Simulation summary

Crystal; Space group; Theory; Atomic volume [Å^3/atom]
TiCu5Sb; P4/mmm; PET-OMat-S (machine-learned potential); 15